DFT results

crystal & case & theory & remark & result \\
\hline
wurtzite Al$_{0.75}$Sc$_{0.25}$N in which Ca replaces 4.17% of the cations and O replaces 4.17% of the anions & stress-free, Al$_{34}$Sc$_{12}$Ca$_2$N$_{46}$O$_2$ SQS supercell, one configuration & r2SCAN+rVV10 & - & mean Z* of Al normal to the c axis 2.61 e; mean c-axis Born effective charge of Al 2.71 e; mean Z* of Sc normal to the c axis 2.97 e; mean c-axis Born effective charge of Sc 3.29 e; mean Z* of Ca normal to the c axis 2.30 e; mean c-axis Born effective charge of Ca 2.33 e \\
parallel-stacked bilayer MoS$_2$ in AbA BcB registry & 8 GPa out-of-plane compression, bottom-to-top site notation, anions capitalized & optB86b-vdW & not checked against measurements & computed E$_{gap}$ 0.7 eV \\